Simulation summary

crystal & space group & case & experiment & theory & remark & result \\
\hline
Pt$_5$CuP & No. 123 & uniaxial ε_[100] = +2.4%, ε$_⊥$ = 0 & - & LAK & - & DOS within ~0.2 eV of E$_F$ 0.744 states/eV per atom \\
LuBiO$_2$ & No. 166 & [0001] axis strained uniaxially by +1.5% & - & rMS-RPBEl & - & DOS within ~0.2 eV of E$_F$ 0.126 states/eV per atom \\
Ni2CoAl3 & P3m1 & - & - & HSE & - & DOS within ~0.2 eV of E$_F$ 0.296 states/eV per atom; degree of spin polarisation around E$_F$ -9.53 %; maximum atom-resolved spin moment 2.001 μ_B \\
AuSe$_2$Br$_6$ & No. 2 & - & - & MS-B86bl & - & DOS within ~0.2 eV of E$_F$ 0.344 states/eV per atom \\
Rh$_2$Al$_3$ & No. 139 & - & - & AM05 & - & DOS within ~0.2 eV of E$_F$ 0.558 states/eV per atom \\
W$_2$RuPt & No. 123 & - & - & HSE & doubtful & DOS within ~0.2 eV of E$_F$ 0.344 states/eV per atom \\
Y4Ir3Au & P4/mmm & +3% uniaxial strain along [100] & - & HSE & - & DOS within ~0.2 eV of E$_F$ 0.296 states/eV per atom \\
CrSi & No. 14 & [100] axis strained uniaxially by -2% & - & LDA & - & DOS within ~0.2 eV of E$_F$ 0.647 states/eV per atom \\
Sr2CoCuP2 & P-6m2 & - & - & MS0 & - & DOS within ~0.2 eV of E$_F$ 0.655 states/eV per atom \\
hexagonal TaB$_2$ & - & [11-20] axis strained uniaxially by +2.4% & - & GGA-PBEsol & - & DOS within ~0.2 eV of E$_F$ 0.328 states/eV per atom; Fermi velocity averaged over the Fermi surface 8.716 10⁵ m/s; strain energy E$_s$ 7.881 meV per atom; uniaxial tensile stress (negative in compression) 11.38 GPa \\
UAsTe & No. 129 & - & UAsTe (UGeTe type, I4/mmm): ordered moment 1.6 μB (for U) & optB86b-vdW & - & DOS within ~0.2 eV of E$_F$ 2.439 states/eV per atom; degree of spin polarisation around E$_F$ 88.29 %; maximum atom-resolved spin moment 2.203 μ_B \\
Mn$_2$HgGa & No. 123 & - & - & GGA-PBEsol & - & DOS within ~0.2 eV of E$_F$ 0.630 states/eV per atom; Fermi velocity averaged over the Fermi surface 3.592 10⁵ m/s; degree of spin polarisation around E$_F$ -28.32 %; maximum atom-resolved spin moment 2.831 μ_B \\
Ni$_5$Ag$_3$ & No. 65 & using the Ni$_5$Cu$_3$ cell parameters & - & HSE & doubtful: it relaxed to a cell whose proportions differ from the given one's by over 8% & DOS within ~0.2 eV of E$_F$ 0.251 states/eV per atom; degree of spin polarisation around E$_F$ -17.53 %; maximum atom-resolved spin moment 0.901 μ_B \\
tetragonal Cr$_2$B & - & -1% (001) biaxial strain & - & r²SCAN & - & DOS within ~0.2 eV of E$_F$ 0.725 states/eV per atom; strain energy E$_s$ 3.438 meV per atom; half-trace of the in-plane stress tensor (compression negative) -6.049 GPa \\
Mg$_6$SnAl & No. 123 & - & - & HSE & - & DOS within ~0.2 eV of E$_F$ 0.348 states/eV per atom \\
KAuF$_4$ & No. 123 & - & - & SG4 & - & DOS within ~0.2 eV of E$_F$ 0.159 states/eV per atom \\